First-principles data

[LAK on r2SCAN geometries] Ga-Zn-O in the amorphous phase (Ga:Zn at. ratio 5:1), Ga atom (bonded to 4 O; 3.80 Å from the defect) at an O vacancy (charge 0; the missing O was bonded to 3 Ga; nearest metals Ga at 1.3 Å, Ga at 1.4 Å, Ga at 3.0 Å, Ga at 3.2 Å and Ga at 3.5 Å) (remark: such values missed their lab check; a learned potential made the glass; includes a lasting rearrangement of the glass): ⁷¹Ga C_Q = 12.3 MHz
[r2SCAN with semicore states] Ga-Zn-O in the amorphous phase (Ga:Zn at. ratio 1:1), Ga atom (bonded to 5 O at 1.86 to 2.23 Å), defect-free quenched configuration #4 (remark: such values missed their lab check; a learned potential made the glass): ⁷¹Ga C_Q = -17.8 MHz
[HSE06 on r2SCAN geometries] In-Ga-O in the amorphous phase (In:Ga at. ratio 1:2), Ga atom (bonded to 4 O; to 5 O without the defect; 2.40 Å from the defect) at an O vacancy (charge 0; the missing O was bonded to 1 In and 2 Ga; nearest metals Ga at 1.7 Å, In at 1.8 Å, Ga at 2.4 Å, Ga at 3.4 Å and Ga at 3.4 Å) (remark: such values missed their lab check; a learned potential made the glass; it may ionize in a larger cell; the sign means little, as η is near 1): ⁷¹Ga C_Q = -24.9 MHz
[HSE06 on r2SCAN geometries] amorphous form of Ga2O3, Ga atom (bonded to 5 O; to 4 O without the defect; 3.11 Å from the defect) at an O vacancy (charge +2; the missing O was bonded to 4 Ga; nearest metals Ga at 2.0 Å, Ga at 2.1 Å, Ga at 2.5 Å, Ga at 2.7 Å and Ga at 3.1 Å) (remark: such values missed their lab check; a learned potential made the glass): ⁷¹Ga C_Q = 13.4 MHz
[LAK on r2SCAN geometries] In-Ga-O in the amorphous phase (In:Ga at. ratio 1:5), Ga atom (bonded to 4 O; 3.48 Å from the defect) at an O vacancy (charge +2; the missing O was bonded to 3 Ga; nearest metals Ga at 1.8 Å, Ga at 2.0 Å, Ga at 2.3 Å, Ga at 2.5 Å and Ga at 3.2 Å) (remark: such values missed their lab check; a learned potential made the glass; includes a lasting rearrangement of the glass): ⁷¹Ga C_Q = 21.6 MHz
[LAK on r2SCAN geometries] a-InGaZnO (In:Ga:Zn = 1:4:1), Ga atom (bonded to 4 O; 3.24 Å from the defect) at interstitial H (charge -1; as a hydroxyl; nearest metals Ga at 2.5 Å, Ga at 2.5 Å, Ga at 2.7 Å, Ga at 2.9 Å and Zn at 2.9 Å) (remark: such values missed their lab check; a learned potential made the glass; metals trap two of the electrons, and in HSE06 such forms are almost never as stable as charge +1; includes a lasting rearrangement of the glass): ⁷¹Ga C_Q = 19.9 MHz
[LAK on r2SCAN geometries] Ga-Zn-O in the amorphous phase (Ga:Zn at. ratio 2:1), Ga atom (bonded to 4 O; 2.97 Å from the defect) at interstitial H (charge -1; as H on metal; nearest metals Ga at 1.5 Å, Ga at 2.5 Å, Ga at 2.8 Å, Ga at 3.0 Å and Ga at 3.1 Å) (remark: such values missed their lab check; a learned potential made the glass; usually not the lowest form at this charge): ⁷¹Ga C_Q = -20.0 MHz